Computed values

Within r²SCAN with HSE06 band edges, the manganese interstitial in 3C-carborundum (atoms exchanged with reservoirs of the pure elements) (remark: a lower state may be missing; not checked against measurements) is found to have a formation energy with Fermi level in mid gap of 4.36 eV and a most stable charge with Fermi level in mid gap of 2 e.
Within B2GP-PLYP-D3(BJ)//ωB97X-D3(BJ), gaseous Ru(allyl)(cod) (name: (allyl)(1,5-cyclooctadiene)ruthenium) (remark: not checked against measurements) is found to have a vertical ionization energy of 6.96 eV, an adiabatic ionization energy of 6.12 eV, a vertical electron affinity of 1.28 eV, an adiabatic electron affinity of 1.52 eV and an anion vertical detachment energy of 2.12 eV.
Within harmonic transition-state theory on RPBE//rev-vdW-DF2, the reaction Ru(CH3C(O)CHC(CH2)O)(acac)(CO)2* → Ru(acac)(CO)2* + CH3C(O)CHC(CH2)O* on Ru(0001) precovered with 15.7 Si per nm² (1.59 nm² cell, acac: acetylacetonate) (remark: an adsorbed state may be short-lived; the search may have missed a lower arrangement of the layer; the barrier may be far too high, as the top wasn't joined to the reactant; no saddle, as the path falls straight to the products; further bonds break past the saddle) is found to have a log10 of the forward rate constant in s⁻¹ (200 °C) of 2.6, a log10 of the forward rate constant in s⁻¹ (300 °C) of 4.2 and a log10 of the forward rate constant in s⁻¹ (400 °C) of 5.3.
Within r²SCAN+rVV10, initially bare monoclinic ZrO2(-111), after replacing 5.3 O per nm² by 2 Cl each (1.33 nm² cell) (remark: a rebuilt layer, which a real surface needn't reach) is found to have a highest occupied level of the slab (relative to vacuum) of -8.30 eV and a lowest unoccupied level of the slab (relative to vacuum) of -5.11 eV.
The ligand transfer O* + COF2 → O-COF* + F*, which hands F to a top Zn atom (originally bonded to 3 O) on bare wurtzite ZnO(10-10) (1.34 nm² cell) was studied in rev-vdW-DF2//r²SCAN+rVV10 (remark: not checked against measurements), where its adsorption energy before reaction (negative if bound) equals -1.19 eV and its reaction energy (from the separated reactants to the product) equals -2.10 eV.
Within HSE06, a vacancy of Hf in HfZrO4 (Pc) (polar orthorhombic phase, Hf and Zr in alternate (001) planes, charge -1, spin 1/2, about C1 symmetry, nucleus: Zr with 7 O at 2.07 to 2.42 Å, 3.26 Å from the atom with the most spin) (remark: the state is in doubt; the isotropic part lacks core polarization) is found to have an axial ⁹¹Zr hyperfine coupling b (A∥ = a + 2b) of 0.09 MHz.
a freestanding corundum-type Al2O3 (α phase, R-3c) nanosheet with (11-20) faces and a thickness of 6 cation layers (Miller indices referred to a 4.8 × 4.8 × 13.0 Å cell, 1 H2O adsorbed per 36 Å² surface cell on each side) was studied in r²SCAN on r²SCAN+rVV10 geometries (remark: not checked against measurements; sensitive to the arrangement of H), where its magnitude of the difference between its faces' vacuum levels equals 0.00 eV.
Within ωB97X-D3(BJ), gaseous MoCl5(NHMe2) (name: pentachloro(dimethylamine)molybdenum) is found to have a shortest Mo-Cl distance (center to ligand) of 2.201 Å, a longest Mo-Cl distance (center to ligand) of 2.306 Å, a Mo-N distance of 2.336 Å, a smallest Cl-Mo-Cl angle of 87 degrees, a largest Cl-Mo-Cl angle of 164 degrees and a smallest Cl-Mo-N angle of 79 degrees.
Within CCSD(T)//ωB97X-D3(BJ), gas-phase negative ion formation via e⁻ + CrOF → CrO⁻ + F (remark: not checked against measurements; some of this molecule's thresholds have a large triples correction; a ground state's spin is unsure) is found to have a thermochemical threshold energy at 0 K of 4.68 eV.
Within scalar-relativistic MP2, a single gas-phase pair of neutral Cu and As atoms (zero of energy at infinitely separated atoms, lowest electronic state obtained) (remark: not checked against measurements) is found to have an interaction energy (0.25 Å apart) of 9804.8 eV, an interaction energy (0.7 Å apart) of 482.9 eV, an interaction energy (0.8 Å apart) of 287.6 eV, an interaction energy (0.9 Å apart) of 166.9 eV, an interaction energy (1 Å apart) of 98.32 eV and an interaction energy (1.1 Å apart) of 59.35 eV.
Within transition-state theory on ωB97M-V//r²SCAN+rVV10, HfCl4 adsorbed on a full inhibitor layer of ethanol (bound by EtOH + OH* → C2H5O* + H2O; 5.9 per nm²) on a-HfO2 with an OH site density of 6.7 sites/nm² (supercell area 1.19 nm², p_gas = 10 Pa) (remark: not checked against measurements; one patch of a glass that a learned potential made; with estimated vibrations) is found to have a log10 of the equilibrium fractional coverage by the intact molecule, ignoring reactions (250 °C) of -7.3.
Within r²SCAN+rVV10//rev-vdW-DF2, CCNC adsorbed on Al/Co-terminated CoAl(110) (remark: the same calculation in rev-vdW-DF2 missed its lab check; the slab's lower magnetic state isn't used) is found to have a formation energy (against CH4(g), NH3(g) and H2(g)) of 6.11 eV.